First-principles data

An O atom (bonded to 2 In, 1 Ga and 1 Zn; 2.84 Å from the defect) at an O vacancy holding two H (charge +2; as one H on metal and a hydroxyl; the missing O was bonded to 1 In, 1 Ga and 1 Zn; nearest metals Zn at 1.9 Å, In at 2.1 Å, Ga at 2.7 Å, Zn at 3.4 Å and Zn at 3.4 Å) in amorphous InGaZnO4 of low density (5.53 g/cm³) was studied in r²SCAN (remark: such values missed their lab check; a learned potential made the glass; the sign means little, as η is near 1), where its ¹⁷O C_Q equals 2.76 MHz and its EFG asymmetry parameter η equals 0.92.